Computed values

DyGa [#63], (010) surface plane by r²SCAN => E_vac − EF 2.98 eV
hollandite KV4O8, (100) surface plane by r²SCAN => E_vac − EF 3.74 eV
KCo2Ge2 [I4/mmm], (001) surface by r²SCAN => E_vac − EF 1.27 eV
Ta2CP [P63/mmc], (10-10) surface by r²SCAN => E_vac − EF 4.27 eV